Task: estimate the HSE06+D3(BJ) result for an O dangling bond (backed by three Hf) near the interface of amorphous HfO₂ on monolayer WS₂ (depth in a-HfO₂ = 1.5 Å, relative to interface 2) (remark: one site in one model; one charge is only metastable; this method missed its lab check).
Answer: trap level Et(0/-1) measured from EV of the WS₂ monolayer -0.07 eV, transition level below conduction band of monolayer WS2 (0/-1) 2.14 eV, (0/-1) charge transition level above the a-HfO₂ VBM 1.27 eV and separation between the amorphous HfO₂ conduction-band edge and the 0/-1 trap level, EC − Et 4.28 eV